crystal & case & method & remark & result \\
\hline
a free-standing (001) film of 8 cation layers cut from monoclinic (P21/c) Hf0.5Zr0.5O2 & Hf and Zr in alternate planes, with 2 H2O taken up on each face per 27 Å² cell & r2SCAN+rVV10 & not checked against measurements; sensitive to the arrangement of H & interlayer relaxation between cation layers 7 and 8 relative to the bulk (numbered from the surface with the higher vacuum level) 1.0 % \\
a free-standing (011) film of 8 cation layers cut from antipolar orthorhombic (Pbca) ZrO2 & indexed on a 10.1 × 5.3 × 5.1 Å cell, with 3 H2O taken up on each face per 74 Å² cell & r2SCAN+rVV10 & not checked against measurements; sensitive to the arrangement of H & interlayer relaxation between cation layers 7 and 8 relative to the bulk (numbered from the surface with the higher vacuum level) -4.1 % \\
a free-standing (011) film of 8 cation layers cut from polar orthorhombic (Pca21) HfO2 & polar axis c, with 2 × (OH⁻ added on the positive face and H⁺ added on the negative face) per 37 Å² cell & r2SCAN+rVV10 & not checked against measurements; it may have no barrier to the lower form; only metastable & relative change in interlayer spacing from the bulk value for cation layers 7 and 8 (layer 1 at the positive face of the polarisation) -4.7 % \\